1. gaseous Co(NMe2)⁺, quartet, cation of: (dimethylamido)cobalt: r²SCAN-D4//ωB97X-D3(BJ) (remark: the doublet is spin-contaminated, so the true gap may differ much) electronic energy difference E(doublet) − E(quartet) 0.34 eV
2. gaseous RuF(CO), name: carbonylfluororuthenium: ωB97M-V//ωB97X-D3(BJ) (remark: the doublet is spin-contaminated, so the true gap may differ much) electronic energy difference E(doublet) − E(quartet) 0.26 eV
3. gaseous TaBr⁺, quartet, cation of: tantalum monobromide: PBE0-D3(BJ)//ωB97X-D3(BJ) (remark: the doublet is spin-contaminated, so the true gap may differ much) electronic energy difference E(doublet) − E(quartet) 0.42 eV
4. gaseous FeI(CO)2, name: dicarbonyliodoiron: ωB97M-V//ωB97X-D3(BJ) electronic energy difference E(doublet) − E(quartet) 0.49 eV
5. gaseous TaF2, name: tantalum difluoride: B2GP-PLYP-D3(BJ)//ωB97X-D3(BJ) (remark: the doublet is spin-contaminated, so the true gap may differ much; a ground state's spin is unsure) electronic energy difference E(doublet) − E(quartet) 0.11 eV
6. gaseous CoCp⁺, quartet, cation of: (cyclopentadienyl)cobalt: ωB97M-V//ωB97X-D3(BJ) (remark: the doublet is spin-contaminated, so the true gap may differ much) electronic energy difference E(doublet) − E(quartet) 0.51 eV
7. gaseous RuMe2⁺, quartet, cation of: dimethylruthenium: r²SCAN-D4//ωB97X-D3(BJ) (remark: the doublet is spin-contaminated, so the true gap may differ much) electronic energy difference E(doublet) − E(quartet) 0.52 eV
8. gaseous PtCl2⁺, quartet, cation of: platinum dichloride: r²SCAN-D4//ωB97X-D3(BJ) electronic energy difference E(doublet) − E(quartet) 0.14 eV
9. gaseous Co(OAc)⁻, quartet, rearranged, anion of: (acetato)cobalt: PBE0-D3(BJ)//ωB97X-D3(BJ) (remark: the doublet is spin-contaminated, so the true gap may differ much) electronic energy difference E(doublet) − E(quartet) 0.55 eV
10. gaseous CoMe⁻, quartet, anion of: methylcobalt: r²SCAN-D4//ωB97X-D3(BJ) (remark: the doublet is spin-contaminated, so the true gap may differ much; a ground state's spin is unsure) electronic energy difference E(doublet) − E(quartet) 0.30 eV
11. gaseous MoCp2(OMe)2⁻, quartet, rearranged, anion of: bis(cyclopentadienyl)dimethoxomolybdenum: r²SCAN-D4//ωB97X-D3(BJ) (remark: a ground state's spin is unsure) electronic energy difference E(doublet) − E(quartet) 0.10 eV
12. gaseous MnBr(CO)2⁻, quartet, anion of: bromodicarbonylmanganese: B2GP-PLYP-D3(BJ)//ωB97X-D3(BJ) (remark: the doublet is spin-contaminated, so the true gap may differ much; a ground state's spin is unsure) electronic energy difference E(doublet) − E(quartet) -0.01 eV
13. gaseous Ta(OH)⁺, quartet, cation of: hydroxotantalum: r²SCAN-D4//ωB97X-D3(BJ) (remark: the doublet is spin-contaminated, so the true gap may differ much; a ground state's spin is unsure) electronic energy difference E(doublet) − E(quartet) 0.23 eV
14. gaseous WS2⁻, quartet, anion of: tungsten disulfide: PBE0-D3(BJ)//ωB97X-D3(BJ) (remark: the doublet is spin-contaminated, so the true gap may differ much) electronic energy difference E(doublet) − E(quartet) 0.37 eV
15. gaseous PtBr4⁺, quartet, cation of: platinum tetrabromide: ωB97M-V//ωB97X-D3(BJ) (remark: a ground state's spin is unsure) electronic energy difference E(doublet) − E(quartet) -0.20 eV
16. gaseous Fe(PF3)2⁻, quartet, anion of: bis(trifluorophosphine)iron: PBE0-D3(BJ)//ωB97X-D3(BJ) (remark: the doublet is spin-contaminated, so the true gap may differ much) electronic energy difference E(doublet) − E(quartet) 0.41 eV
17. gaseous Mo(cod)⁺, quartet, cation of: (1,5-cyclooctadiene)molybdenum: B2GP-PLYP-D3(BJ)//ωB97X-D3(BJ) (remark: a ground state's spin is unsure) electronic energy difference E(doublet) − E(quartet) -0.03 eV
18. gaseous MoI4⁻, quartet, anion of: molybdenum tetraiodide: ωB97M-V//ωB97X-D3(BJ) (remark: the doublet is spin-contaminated, so the true gap may differ much) electronic energy difference E(doublet) − E(quartet) 0.44 eV
19. gaseous ZrBr, name: zirconium monobromide: ωB97M-V//ωB97X-D3(BJ) (remark: the doublet is spin-contaminated, so the true gap may differ much; a ground state's spin is unsure) electronic energy difference E(doublet) − E(quartet) 0.05 eV
20. gaseous TaMe⁺, quartet, cation of: methyltantalum: r²SCAN-D4//ωB97X-D3(BJ) (remark: the doublet is spin-contaminated, so the true gap may differ much) electronic energy difference E(doublet) − E(quartet) 0.31 eV
21. gaseous ReI4, name: rhenium tetraiodide: r²SCAN-D4//ωB97X-D3(BJ) electronic energy difference E(doublet) − E(quartet) 0.16 eV
22. gaseous IrMeF3, name: trifluoro(methyl)iridium: r²SCAN-D4//ωB97X-D3(BJ) (remark: a ground state's spin is unsure) electronic energy difference E(doublet) − E(quartet) 0.27 eV
23. gaseous MoSCl2⁻, quartet, anion of: dichlorosulfidomolybdenum: ωB97M-V//ωB97X-D3(BJ) (remark: the doublet is spin-contaminated, so the true gap may differ much) electronic energy difference E(doublet) − E(quartet) 0.33 eV
24. gaseous RuCl3(OH)⁻, quartet, anion of: trichloro(hydroxo)ruthenium: B2GP-PLYP-D3(BJ)//ωB97X-D3(BJ) electronic energy difference E(doublet) − E(quartet) 0.58 eV